Calculated properties

## NiZn<sub>4</sub>P<sub>7</sub> (space group P1), close pair
SG4 results
remark: doubtful: it includes the strain energy of another functional's geometry
pair binding energy (negative = bound): -2.211 eV

## Al<sub>2</sub>MnCr (space group P4mm), (110)-oriented surface, 4.1 Å film
optB86b-vdW results
net magnetization: 0.1 Bohr magnetons per atom

## MoVC (space group P3m1), neutral molybdenum vacancy (Vac<sub>Mo</sub>), 27-atom cell, from the pure elements
vdW-DF-cx results
remark: doubtful: it includes the strain energy of another functional's geometry
energy of formation: 3.9 eV

## Sn<sub>4</sub>GeS<sub>4</sub>Se<sub>6</sub> (space group Cm), sheet, 1 layer
LDA results
remark: doubtful: it includes the strain energy of another functional's geometry
heat of formation: -0.3 eV per atom

## Hf2Nb2In (space group I4/mmm), Al substituting for In, 1 in 5
r2SCAN results
a-axis length: 3.429 angstrom
lattice constant c: 17.05 angstrom
average distance from the dopant site to its 14 nearest neighbors: 3.199 angstrom
atomic volume change ΔΩ/Ω<sub>0</sub>: -1.101 %

## Zn<sub>2</sub>AuZr (space group F-43m), (110)-oriented surface, 6.8 Å film
r2SCAN results
work function: 4.2 eV

## NiBiF<sub>6</sub> (space group R-3), germanium on the bismuth site (Ge<sub>Bi</sub>), 1 in 4
PBEsol results
DOS within ~0.4 eV of E<sub>F</sub>: 0.244 states/eV per atom
spin polarization near E<sub>F</sub>: 38.31 %
maximum atom-resolved spin moment: 1.098 Bohr magnetons

## SnHfSe<sub>2</sub>Te<sub>2</sub> (space group C2/m), (100)-oriented surface, 12.5 Å film
LDA results
remark: doubtful: it includes the strain energy of another functional's geometry
specific surface energy: 0.2 J/m^2

## chalcopyrite AlAgSe<sub>2</sub> (space group I-42d), sodium on the aluminum site (Na<sub>Al</sub>), 25% Na
LMBJ results
remark: doubtful
computed widest gap in the density of states around E<sub>F</sub>: 1.819 eV
expt.: undoped AlAgSe2 (chalcopyrite, I-42d): band gap 2.55 eV

## chalcopyrite CdSiP<sub>2</sub>, germanium on the silicon site (Ge<sub>Si</sub>), 1 in 8
r2SCAN results
a-axis length: 5.706 angstrom
lattice constant c: 10.51 angstrom
average distance from the dopant site to its 4 nearest neighbors: 2.328 angstrom
atomic volume change ΔΩ/Ω<sub>0</sub>: 0.699 %

## half-Heusler CoVGe, neutral germanium antisite on the vanadium site (Ge<sub>V</sub>), 24-atom cell, from the pure elements
SevenNet-l3i5 (machine-learned potential) results
energy of formation: 0.9 eV

## Mo<sub>8</sub>W<sub>3</sub>Nb (space group Cmmm)
HSE06 results
compression modulus: 289 GPa